Simulation summary

PW6B95-D3(BJ)//ωB97X-D3(BJ) run on product complex (PC) for the ligand exchange WOCl4(g) + AlI3(g) → WOCl3I(g) + AlClI2(g), S = 0 (remark: not checked against measurements) finished: 298 K enthalpy referenced to the isolated reactants = -91.5 kJ/mol